Simulation summary

With rev-vdW-DF2, we obtain for tetragonal ordered AlP<sub>0.5</sub>As<sub>0.5</sub> in P-4m2, #115 (on the lattice of Ga2PAs) a calculated smallest direct gap of 1.516 eV.